## NbTiN2 (space group P-6, no. 174)
SevenNet-l3i5 (machine-learned potential) results
volume: 11.3 Å³ per atom